PET-OMat-S (machine-learned potential) gives Mn_{Mo} in Ta₃Mo₂ intermetallic (I4/mmm, No. 139) (1 in 10) a substitution energy of 0.00 eV. DFT-PBEsol gives Li_{Sn} in Ti₃Sn intermetallic (Pm3̄m, No. 221) (1 in 8) a substitution energy of 2.20 eV. DFT-PBEsol gives Zr_{Sr} in SrPdSn₃ intermetallic (I4mm, No. 107) (1 in 5) a substitution energy of 2.72 eV. PET-OMat-S (machine-learned potential) gives In_{Ca} in CaBiO₂I (I4mm, No. 107) (1 in 5) a substitution energy of 4.18 eV. DFT-PBEsol predicts that S_{Se} (site 4 of 4) in PbSnSe₂ (lead tin selenide) (P2/m, No. 10) (1 in 16) has a substitution energy of -0.02 eV. TM gives Zr substituting for Ti (site 1 of 2) in HfTi2SiC4 (P3m1) (1 in 8) (remark: doubtful: it includes the strain energy of another functional's geometry) a substitution energy of 0.15 eV. DFT-PBEsol gives P_{As} in La₂AsSb (R3̄m, No. 166) (1 in 7) a substitution energy of 0.02 eV. DFT-HSE06 gives Co substituting for V in A15 V3Pt (Pm-3n) (1 in 24) a substitution energy of 1.43 eV. DFT-PBEsol gives Sb_{V} (12-fold site) in V₅S₄ (vanadium sulfide) (I4/m, No. 87) (1 in 15) a substitution energy of 4.32 eV. DFT-HSE06 predicts that Cl_{C} (site 1 of 2) in graphite (C) (P6₃/mmc, No. 194) (1 in 48) (remark: doubtful: it includes the strain energy of another functional's geometry) has a substitution energy of 10.52 eV. MS-PBEl gives Ca_{Pt} in 1T-PtTe₂ (1 in 18) (remark: doubtful: it includes the strain energy of another functional's geometry) a substitution energy of -0.40 eV. DFT-r2SCAN predicts that Bi_{Sn} in Mg₈SiSn₃ (Pm3̄m, No. 221) (1 in 6) (remark: doubtful) has a substitution energy of 0.19 eV. DFT-PBEsol gives Bi_{Sb} in YGa₂Sb (yttrium gallium antimonide) (P4/mmm, No. 123) (1 in 8) a substitution energy of 0.36 eV. DFT-r2SCAN predicts that Si_{Al} (site 1 of 3) in GaAl₃N₂As₂ (Pm, No. 6) (1 in 12) has a substitution energy of 2.25 eV. SevenNet-0 (machine-learned potential) gives N_{O} in Zr₃C₂O (C2/m, No. 12) (1 in 6) a substitution energy of 1.76 eV. DFT-PBEsol gives Sc_{Ca} (16-fold site) in Ca₃Au₂Ga₇ intermetallic (C2/m, No. 12) (1 in 9) a substitution energy of -0.05 eV.